[ωB97M-V/SMD//B3LYP-D4] second transition state in the aqueous cleavage of the Si-F bond of Si(SiH3)3-F (a cluster model of silicon after a halogen's etch) by water, 3 further explicit waters, in pure water, associative path; at this point: Si-F breaks and 2 H transfers: Si-F Wiberg bond order (bond to the leaving group) = 0.20, IAO charge on the central Si atom = 0.63 e, IAO charge q(F) of the leaving atom = -0.68 e